Calculated properties

At the PBEsol on HSE06 geometries level, a defect pair of C substituting for O and Mg substituting for Hf (C_{O}–Mg_{Hf}) in monoclinic HfO₂ (charge +1, spin 1/2, on the O site with 3 Hf at a mean 2.08 Å, about C1 symmetry, nucleus: Hf with 7 O at 2.01 to 2.27 Å and 1 C at 2.66 Å, 2.66 Å from the atom with the most spin) (remark: the isotropic part lacks core polarization) shows an isotropic hyperfine coupling constant of ¹⁷⁷Hf of 25.7 MHz and a dipolar ¹⁷⁷Hf hyperfine coupling constant T (A∥ = a_iso + 2T) of 1.42 MHz.